Calculated properties

Calculations on K₂SrMgP₂ (P4̄m2) (lattice fixed to that of K₂CaMgP₂) with r2SCAN yield a theoretical band gap of 1.89 eV.

Calculations on HgZn₃S₄ (P3m1) with PBEsol (remark: without LO-TO splitting) yield a top optical phonon of 338 cm⁻¹.

With vdW-DF2, we obtain for SrAlSiN₃ (P2₁) an energy of formation of -1.53 eV per atom.

With BLYP, we obtain for Mg2Cd3S3Se2 (R3m) an elastic constant C13 of 31.79 GPa, an elastic constant C33 of 85.78 GPa, an elastic constant C44 of 15.19 GPa, a Poisson's ratio (Hill average) of 0.337, a longitudinal speed of sound in a polycrystal of 4.352 km/s and a transverse speed of sound in a polycrystal of 2.157 km/s.